DFT results

| formula | symmetry | system | theory | remark | highest zone-center phonon [cm-1] |
|---|---|---|---|---|---|
| Mg₃BeS₂Se₂ | R3m, No. 160 | - | LDA | without LO-TO splitting | 607 |
| RbF₂ | I4/mmm, No. 139 | uniaxially strained by +3% along [100], zero transverse strain | PBEsol | without LO-TO splitting | 423 |
| SrCaHf₂O₆ | Imm2, No. 44 | - | r2SCAN | without LO-TO splitting | 816 |
| KRbNa₂Se₂ | P4mm, No. 99 | - | PBEsol | without LO-TO splitting | 202 |
| NaTaF₆ (sodium hexafluorotantalate) | Fm-3m, No. 225 | - | LDA | without LO-TO splitting | 719 |
| Pb₂HgSn₃Se₆ | C2/m, No. 12 | uniaxially strained by -3% along [010], zero transverse strain | PBEsol | without LO-TO splitting | 153 |
| In₂Ga₂P₃As | P-4m2, No. 115 | - | LDA | without LO-TO splitting | 356 |
| In₂Al₅As₄P₃ | R3m, No. 160 | under biaxial strain of +1% in the (0001) plane, other dimensions fixed | r2SCAN | without LO-TO splitting | 442 |